Computed values

Q: What does rev-vdW-DF2 give for SiCl2CH2CHCH2* dissociation to SiClCH2CHCH2* + Cl* on the CoSi2(110) surface exposing both Co and Si?
A: The TS Si···Cl distance (bond cleavage) is 3.04 Å, the modulus of the imaginary harmonic frequency of the transition structure on a rigid slab is 32 cm-1, the net Bader charge of the adsorbate at the transition state is -1.47 e and the E_ZPE(TS) − E_ZPE(IS) is -0.02 eV.

Q: What does rev-vdW-DF2 give for the reaction Si2Cl6* → SiCl2SiCl3* + Cl* on Si-terminated tetragonal MoSi2(112) precovered with 1.8 C6H6 per nm² (1.65 nm² cell)?
A: The TS Si···Cl distance (bond cleavage) is 2.10 Å, the modulus of the imaginary harmonic frequency of the transition structure on a rigid slab is 98 cm-1, the net Bader charge of the adsorbate at the transition state is -0.29 e and the E_ZPE(TS) − E_ZPE(IS) is -0.02 eV.